According to r2SCAN+rVV10, Na4SmTe8Tm3 [No. 166] has a hole eff. mass (ab plane) of 0.36 mₑ and a hole effective mass along [001] of 2.5 mₑ.
At the r2SCAN meta-GGA level, CoFeNb6 [No. 200] shows a niobium electric field gradient (Vzz) of 14.1 ×10²¹ V/m², an EFG asymmetry parameter η at the Nb site of 0.09, a magnitude of e²qQ/h at the Nb site of 109 MHz, a max. NQR freq. (Nb) of 18.2 MHz, a cobalt electric field gradient (Vzz) of 0.00 ×10²¹ V/m² and an iron electric field gradient (Vzz) of 0.00 ×10²¹ V/m².
According to r2SCAN+rVV10, C10H14Cu2I2N4Se2 [P21/c] has a Pugh's ratio B/G of 1.82, a speed of sound (longitudinal) of 3.28 km/s, a transverse wave speed cT of 1.85 km/s, an average sound velocity of 2.05 km/s, a Debye temperature (ΘD) of 269 K and a minimum lattice thermal conductivity κ_min of 0.75 W/mK.
At the r2SCAN meta-GGA level, IrLa2Si3 [No. 191] shows a bare conduction-electron plasma energy Ep of 2.74 eV, a lowest bulk plasmon energy of 14.11 eV, an opaque-surface solar absorptance α_sol of 50 %, a luminous transmittance of a 10 nm thick film of 24 %, a width of the hyperbolic frequency range of 0.00 eV and a mean imaginary part of the interband dielectric function from 800 to 2500 nm of 23.
According to r2SCAN meta-GGA, Ag3AlGe4Sr2 [No. 115] has a wavelength of the dip in R(λ) of 550 nm and a dip reflectance of 42 %.
At the r2SCAN meta-GGA level, H2InO14Rb3Si5 [No. 9] shows an energy above the ground-state hull of 0.0 meV atom⁻¹, a cohesive energy (E_coh) of 5.46 eV per atom and a volumetric mass density of 3.43 g/cm³.
At the r2SCAN+rVV10 level, AgBr5Cs2Pd [No. 123] shows an energy above the ground-state hull of 8 meV atom⁻¹, a cohesive energy (E_coh) of 3.02 eV per atom and a volumetric mass density of 4.85 g/cm³.
According to r2SCAN meta-GGA, RhS4Y6 [No. 63] has a net spin moment of 0.0 μB/atom.
According to r2SCAN shifted to the HSE06 gap + SOC, Al2BBiO6 [No. 15] has a refractive index at 589 nm nearly parallel to a* of 1.95, an index of refraction along b at a wavelength of 589 nm of 2.01 and a principal index of refraction at λ = 589 nm with vibration direction 4° from c of 2.05.
At the r2SCAN+U shifted to the HSE06 gap level, Y2MgVO6 [P21/c] shows a long-wavelength index of refraction of 2.06, a high-frequency dielectric constant of 4.23, a n(589 nm) of 2.11, a birefringence in the long-wavelength limit of 0.059, a double refraction for 589 nm light of 0.068 and an Abbe value of 27.
According to r2SCAN meta-GGA, Nb9Ni4Si [No. 140] has a bare conduction-electron plasma energy Ep of 2.19 eV, a smallest principal value of unscreened ħω_p of 1.72 eV, a lowest bulk plasmon energy of 19.23 eV, a −Re(ε)/Im(ε) at a wavelength of 633 nm of 0.17, an opaque-surface solar absorptance α_sol of 33 % and a luminous transmittance of a 10 nm thick film of 15 %.
At the r2SCAN meta-GGA level, Mo3NbW4 [No. 47] shows a volume-normalized absorption cross section of a small nanosphere in water (400–700 nm) of 10 μm²/μm³ and a volume-normalized absorption cross section of a small nanosphere in water (700–1350 nm) of 4.3 μm²/μm³.
According to r2SCAN meta-GGA, Li2O6PuSr [No. 148] has a hole eff. mass (ab plane) of 4.5 mₑ and a hole effective mass along [001] of 7.5 mₑ.
According to r2SCAN+U, Rb2NpSi3O9 [P63/m] has a rubidium electric field gradient (Vzz) of 5.93 ×10²¹ V/m², an EFG asymmetry parameter η at the Rb site of 0.00, a magnitude of e²qQ/h at the Rb site of 19.1 MHz, a max. NQR freq. (Rb) of 9.57 MHz, a silicon electric field gradient (Vzz) of 3.15 ×10²¹ V/m² and an EFG asymmetry parameter η at the Si site of 0.91.
At the r2SCAN+rVV10 level, Er4OsBr4 [C2/c] shows a formation energy per atom of -1.5 eV per atom.
At the r2SCAN meta-GGA level, the Mössbauer hyperfine parameters of 193Ir in Fe2Ir6Rh [No. 2] shows an average isomer shift relative to Ir metal of 0.39 mm/s.